| Compound | Symmetry | Method | Fermi velocity [10⁵ m/s] | Plasma frequency along a [eV] | Plasma frequency along b [eV] | Plasma frequency along c [eV] |
|---|---|---|---|---|---|---|
| NiAs-type TiSb | P63/mmc | DFT-r2SCAN | 2.15 | 1.65 | 1.65 | 2.79 |